Within ωB97M-V//ωB97X-D3(BJ), the reaction Ru(C2H4)(CO)(g) + e⁻ → Ru(C2H4)⁺(g) + CO(g) + 2e⁻ (remark: not checked against measurements; unsure, as CCSD(T) disagrees; a ground state's spin is unsure) is found to have a 0 K thermochemical threshold energy of 8.38 eV.
Within r²SCAN+rVV10, tetrakis(dimethylamido)hafnium adsorbed on a full inhibitor layer of ethanol (bound by EtOH → C2H5O* + ½ H2; 4.7 per nm²), less one molecule per cell, on Cu (111), bare (1.48 nm² cell) (remark: the inhibitors move aside, over an unknown barrier) is found to have a nearest-neighbour distance from the molecule's N to surface Cu of 2.10 Å, a closest approach of the molecule's Hf to any inhibitor O atom of 2.15 Å, a height of the precursor Hf atom above the topmost heavy atom of the undisturbed layer of 0.7 Å and an adsorbate net charge from Bader analysis of 0.09 e.
Within r²SCAN on PBEsol geometries, randomly distributed O interstitials in IrAl intermetallic (space group Pm-3m, no. 221) (11.8 per 100 lattice sites) (remark: a cell changed shape, which a film might not allow; not fully relaxed) is found to have an estimated relative weight of Ir states in the Fermi-level PDOS of 94 %, an estimated relative weight of Al states in the Fermi-level PDOS of 3 % and an estimated relative weight of O states in the Fermi-level PDOS of 4 %.
Within rev-vdW-DF2, an adlayer of NH2 on Rh(211) (1.07 nm² cell) (remark: lies above a mixture of thinner and denser layers in rev-vdW-DF2) is found to have a Φ at 16.9 adsorbates per nm² of 3.37 eV and an adsorbate Bader charge, averaged over the adlayer, at 16.9 adsorbates/nm² of -0.26 e.
an O vacancy with added 2 F near the interface of amorphous HfO2 on amorphous InGa3Zn2O8 (0.7 Å into the amorphous InGa3Zn2O8 from interface 1) was studied in r²SCAN (remark: one site in one model; a nearby site is lower; a lower state of another sort isn't counted; a lower structure may be missing; not checked against measurements), where its binding energy against dissociation into 2 free F atoms (positive = bound), at EF = EV of amorphous InGa3Zn2O8 equals 5.22 eV, its binding energy of 2 F relative to free atoms (positive = bound), with the Fermi level at midgap of amorphous InGa3Zn2O8 equals 6.93 eV and its passivation energy gain relative to 2 free F atoms (positive = bound), for the Fermi level at EC in a-InGa3Zn2O8 equals 8.64 eV.
Within r²SCAN with semicore states, an O atom (bonded to 3 In and 1 Zn at 1.94 to 2.20 Å) in amorphous InGaZnO4 (defect-free, quenched sample 5) (remark: such values missed their lab check; a learned potential made the glass) is found to have an electric quadrupole coupling constant C_Q of the O-17 nucleus of -1.94 MHz.
Within LAK with a full core hole on r²SCAN geometries, an O atom (neighbours In at 2.08 Å (which has 6 O), In at 2.17 Å (5 O), In at 2.18 Å (4 O); 2.82 Å from the defect) at an O vacancy (charge 0; the missing O was bonded to 3 In; nearest metals In at 1.9 Å, In at 1.9 Å, In at 2.0 Å, Ga at 3.5 Å and In at 3.8 Å) in amorphous In-Ga-Zn oxide (In:Ga:Zn = 3:1:1) (1 eV broadening, energy scale calibrated to ZnO's measured peak) (remark: such values missed their lab check; a learned potential made the glass) is found to have a X-ray absorption onset E_onset at the O K edge (0.25 Mb criterion) of 530.08 eV, a center of gravity of the O K-edge absorption from 528 to 548 eV of 538.23 eV, a X-ray absorption peak energy Ep (O K edge, 1st of 4 peaks) of 532.3 eV, an E_peak (O K-edge XAS, 2nd of 4 peaks) of 538.2 eV, an energy position of peak 3 of 4 in the O K-edge absorption spectrum of 542.1 eV and an O K-edge XAS peak position (4th of 4 peaks) of 545.0 eV.
Barium incorporated on the hafnium sublattice (Ba_{Hf}) in baddeleyite-type HfO2 (net spin 1 μB at charge -1 and 0 μB at charge -2) was studied in r²SCAN (remark: one charge is never the lowest (negative U); the host also self-traps holes; such energies were too low in their lab check), where its classical (Franck-Condon) emission energy for radiative hole capture at charge -2 equals 0.10 eV and its vertical absorption energy for exciting a valence band electron to the defect at charge -1 equals 2.32 eV.
Within r²SCAN, ZrTi2Ni9 intermetallic (space group R-3m, no. 166) (r2SCAN structure) is found to have an areal ballistic conductance for transport normal to the (0001) plane of 0.213 ×10¹⁵ S/m², an areal ballistic conductance for transport normal to the (10-10) plane of 0.132 ×10¹⁵ S/m², an areal ballistic conductance for transport normal to the (11-20) plane of 0.129 ×10¹⁵ S/m² and an areal ballistic conductance for transport normal to the (10-11) plane of 0.139 ×10¹⁵ S/m².
gaseous La(SH) (name: (sulfanyl)lanthanum) was studied in ωB97M-V//ωB97X-D3(BJ) (remark: spin-contaminated), where its anion relaxation energy (E_relaxed − E_neutral geometry) equals -0.05 eV.
Within PBEsol on HSE06 geometries, a Ga vacancy with added H (charge -2; 2.9 Å into the amorphous InGaZnO4 from the interface; nearest its centre are H at 0.7 Å, O at 1.3 Å and O at 1.7 Å) in a stack of SiO2 on InGaZnO4 (both amorphous) (remark: atoms' shifts narrowly missed their lab check; one small model of the interface; includes a wider rearrangement of the stack) is found to have an initial-state shift in the 2p binding energy of one gallium atom caused by the defect centered 3.1 Å away of -0.63 eV, a defect-induced In 3d XPS binding energy shift in the initial-state approximation for the one atom of the lower-valued of 2 types located 3.1 Å from the center of the defect of -0.73 eV, an initial-state contribution to the defect-induced In 3d binding-energy shift ΔEB of an individual atom 3.1 Å from the defect center (algebraically higher of 2 distinct shifts at that distance) of -0.64 eV, an initial-state shift in the 2p binding energy of one gallium atom caused by the defect centered 3.2 Å away of -0.36 eV, a defect-induced O 1s XPS binding energy shift in the initial-state approximation for the one atom of the lower-valued of 2 types located 3.3 Å from the center of the defect of -0.79 eV and an initial-state contribution to the defect-induced O 1s binding-energy shift ΔEB of an individual atom 3.3 Å from the defect center (algebraically higher of 2 distinct shifts at that distance) of -0.60 eV.
Within transition-state theory on HSE06-D3(BJ)//r²SCAN+rVV10, the reaction O-H* + SiMe3(NEt2) → O-SiMe2(NEt2)* + CH4 (first ligand exchange) on amorphous SiO2 with 4.1 OH/nm² (1.45 nm² cell) (remark: r2SCAN+rVV10 missed its lab check on barriers; one patch of a glass that a learned potential made) is found to have a lg(k/s⁻¹), adsorbed state → TS, at 100 °C of -6.8, a lg(k/s⁻¹), adsorbed state → TS, at 200 °C of -2.7, a lg(k/s⁻¹), adsorbed state → TS, at 300 °C of 0.0 and a lg(k/s⁻¹), adsorbed state → TS, at 400 °C of 1.9.
the W monovacancy in 2% biaxially tensile-strained freestanding single-layer 2H-WSe2 was studied in HSE (remark: a charge is only barely stable; such values missed their lab check), where its ε(+/0) − Ev equals 0.08 eV, its Ec − ε(+/0) equals 1.71 eV and its absolute (+1/0) transition level (vacuum level = 0) equals -5.48 eV.
a (10-10) slab in vacuum with 6 cation layers cleaved from bulk wurtzite AlN (space group P6_3mc) (2×1 cell, with 1 H2O taken up on each face per 31 Å² cell) was studied in one-shot HSE06 on r²SCAN+rVV10 orbitals and geometries (remark: not checked against measurements; sensitive to the arrangement of H; the k-mesh can miss a band edge), where its ionization energy averaged over both surfaces equals 5.00 eV, its EA (average of both surfaces) equals 1.10 eV and its calculated energy gap (counting any surface states) equals 3.90 eV.
Within ωB97M(2)//PBE0-D3(BJ), the gas-phase reaction SiHF3 → SiF3 + H (remark: not checked against measurements) is found to have a ΔHr(T = 298 K) of 419.0 kJ/mol.
Within r²SCAN+rVV10, the reaction Si-H + H2 → Si-H + H2 of one molecule with one Si-H bond in hydrogenated amorphous silicon carbide (SiC:H) with 42% H (modelled as Si40C44H60) (at one 1.48 Å bond picked as typical, with the attacked Si bonded to H at 1.48, C at 1.84, C at 1.88 and C at 1.95 Å, and the leaving H to 1 Si) (remark: not checked against measurements; the glass is a bond-switching model) is found to have a pre-reaction complex (PRC) formation energy from the free gas molecule and the empty glass host of 0.09 eV.
Within GGA-PBEsol, interstitial O in a heterostructure of amorphous HfO2 between TaN(001) electrodes (1.9 Å from the electrode's outer plane at interface 2, 8.0×10¹³ per cm²) (remark: one site in one model; includes a wider rearrangement of the stack; only its sign was checked against measurements) is found to have a change in n-type Schottky barrier height, ΔSBH_n (positive with rising EWF) of -0.10 eV.
Within HSE, the carbon–hydrogen complex (C_{B}–H_{i}) in BN (space group F-43m, no. 216) (in its lowest form at each charge) (remark: not checked against measurements) is found to have a lowest of the three principal elastic dipole components, charge -2, Fermi level pinned to the VBM (positive = lattice dilation) of 6.9 eV, a P2 (principal elastic dipole components ordered P1 ≤ P2 ≤ P3, positive = expansive), q = -2, EF = E_VBM of 26.3 eV and a largest elastic dipole eigenvalue at charge -2, Fermi energy at the valence-band maximum (positive if the lattice expands) of 47.3 eV.
Within r²SCAN+rVV10, polar orthorhombic (Pca21) HfO2 with Ta on 12.5% of the cation sites and compensating vacancies on 3.12% of the cation sites (stress-free, one quasi-random Hf27Ta4O64 cell, uniform polarization reversal with the polar and spacer layers swapping roles) is found to have a mean displacement of the anion sublattice relative to the cation sublattice of 0.578 Å and an effective anion charge averaged over the switching path of -1.94 e.
a free pair of neutral arsenic and mercury atoms (lowest electronic state found, classical scattering by the repulsive part of the potential, by centre-of-mass energy) was studied in scalar-relativistic MP2 (remark: not checked against measurements), where its σMT(E = 100 eV) equals 4.90 Å², its σMT(E = 300 eV) equals 3.22 Å², its σMT(E = 1000 eV) equals 1.83 Å² and its σMT(E = 3000 eV) equals 1.01 Å².
Interstitial fluorine (F_{i}) in bixbyite In2O3 (space group Ia-3, no. 206) (in its lowest form at each charge) was studied in HSE (remark: the supercell may bias an open shell's anisotropy; not checked against measurements), where its change in defect formation energy at -1.5% volumetric strain under hydrostatic deformation, charge state 0 equals 135 meV, its change in defect formation energy at +1.5% volumetric strain under hydrostatic deformation, charge state 0 equals -131 meV, its ΔEf at -2% biaxial strain in the (001) plane, lowest-energy defect orientation, q = 0 equals 129 meV, its ΔEf at +2% biaxial strain in the (001) plane, lowest-energy defect orientation, q = 0 equals -226 meV, its ΔE_form (-1% strain, uniaxial stress ∥ [110], q = 0, most stable orientation) equals 2 meV and its ΔE_form (+1% strain, uniaxial stress ∥ [110], q = 0, most stable orientation) equals -75 meV.
A surface Ti atom (bonded to 5 O, and to Cl of the adsorbate; 1.6 Å below the adsorbate-free surface's top heavy atom) beside the adsorbed product of the step O-H* + TiCl4 → O-TiCl3* + HCl on hydroxylated anatase TiO2(001), with 4.7 terminal OH per nm² (coverage 0.78 per nm²) was studied in HSE06 ΔSCF on r²SCAN+rVV10 geometries (remark: its lab check passed, but had no case like this; the real surface's full reconstruction is left out; its calibration, in a metal, may not carry over; the product may have lower forms; less sure for a transition metal in a compound), where its Ti 2p3/2 XPS peak position on a binding-energy scale zeroed at the adsorbate-free surface's vacuum level and calibrated with one measured line equals 463.73 eV.
C2H4 adsorbed on hydroxylated α-Al2O3(0001), with 15.3 bridging OH per nm² (coverage 0.73 per nm², intact) was studied in HSE06-D3//r²SCAN+rVV10 (remark: not checked against measurements), where its adsorption energy, defined as E(adsorbate/surface) − E(surface) − E(free adsorbate) equals -0.36 eV.
vacancy-compensated Sc-doped Pca2₁ ZrO2, Sc on 6.25% of cation sites and vacancies on 1.56% of O sites ((111) film at -1% biaxial strain, one quasi-random Zr30Sc2O63 cell, uniform polarization reversal with the polar and spacer layers swapping roles) was studied in LDA (remark: not checked against measurements), where its switching barrier Eb equals 35.4 meV per formula unit, its relative energy of the reversed state (initial state = 0, dopants not redistributed) equals 17.3 meV per formula unit and its spontaneous polarization Ps (half the switched charge along c) equals 54.0 μC cm⁻².
Within PBEsol ΔSCF on r²SCAN+rVV10 geometries, a Si atom (bonded to 3 H and Cl) of intact adsorbed SiH3Cl on clean (110) surface of RuAl (coverage 1.00 per nm²) (remark: not checked against measurements; at best metastable, as a reacted form is lower) is found to have a vacuum-referenced Si 2p3/2 BE shift (adsorbate-free substrate's work function added) from the gas-phase SiH3Cl value for Si with bonds to 3 H and Cl of -1.76 eV.
a Si dangling bond (backed by three Si) near the interface of SiO2 on Si(001) (model 3) (0.8 Å into the Si from interface 2, total charge -1, reaction: Si-H + H in a bond of the channel → bare Si + H2) was studied in HSE (remark: one path at one site in one model; the bonds that change differ from those named; the products have a lower arrangement; this method missed its lab check), where its activation energy for the reverse reaction, Ea,r equals 0.49 eV.
the gas-phase reaction Al(CH3CH(CH3)O)(CH3)2 + Si(NH2)4 → Al(NHSi(NH2)3)(CH3)2 + CH3CH(CH3)OH (second reactant: a molecular model of an amino group; surface modeled: silicon nitride) was studied in r²SCAN-D4//ωB97X-D3(BJ) (remark: not checked against measurements; the new group bends back onto the metal, which a surface may not allow), where its ΔHr(T = 298 K) equals -12.5 kJ/mol.
An N atom (bonded to 3 Si at 1.73 to 1.80 Å; 6.7 Å into the amorphous Si3N4 from the interface) in a stack of SiO2 on the Si3N4 substrate was studied in r²SCAN ΔSCF on HSE06 geometries (remark: atoms' shifts narrowly missed their lab check; one small model of the interface), where its ΔEB(N 1s) referenced to the average line position inside the a-Si3N4 layer equals 0.18 eV.
H2 adsorbed on Ru(0001) precovered with 2.5 (EtCp) per nm² (1.59 nm² cell) was studied in rev-vdW-DF2 (remark: an adsorbed state may be short-lived; only a state on top of the layer, and a chemisorbed one may have been missed), where its adsorbate net charge from Bader charge analysis equals -0.02 e, its Δφ on adsorption equals 0.00 eV and its highest harmonic vibrational frequency of the adsorbate equals 4192 cm-1.
One CO molecule in hydrogen-free a-SiOC containing 9 at.% carbon (Si42C10O64 cell) was studied in transition-state theory on PBE0-D3(BJ) on r²SCAN+rVV10 geometries (remark: not checked against measurements; the glass is a bond-switching model; for the intact gas, which may also react with the glass; uncertain by an order of magnitude or more; a real film may be far more permeable), where its log10 of the permeation coefficient in mol/(m·s·Pa) (low-pressure limit, 25 °C, median of 5 cells) equals -24.6, its log10 of the permeation coefficient in mol/(m·s·Pa) (low-pressure limit, 200 °C, median of 5 cells) equals -21.2, its log10 of the permeation coefficient in mol/(m·s·Pa) (low-pressure limit, 400 °C, median of 5 cells) equals -19.4 and its log10 of the permeation coefficient in mol/(m·s·Pa) (low-pressure limit, 900 °C, median of 5 cells) equals -17.5.
the reactant complex of the gas-phase reaction Hf(N(CH3)2)3Cp + C6H5OH → Hf(OC6H5)(N(CH3)2)2Cp + HN(CH3)2 (singlet; second reactant: a molecular model of a phenolic hydroxyl; surface modeled: an oxidised carbon mask, or a resist) was studied in ωB97X-D3(BJ), where its H-N bond distance (bond that forms during the reaction) equals 1.86 Å and its Mayer bond order (MBO) of the H–N bond created during the reaction equals 0.07.
wurtzite Al0.75Sc0.25N with 8.33% Y on the cation sublattice ((0001) film at +1% biaxial strain, one quasi-random Al32Sc12Y4N48 cell, lowest unconstrained path found for polarization reversal in 48 formula units) was studied in r²SCAN (remark: not checked against measurements), where its switching barrier Eb equals 58.2 meV per formula unit.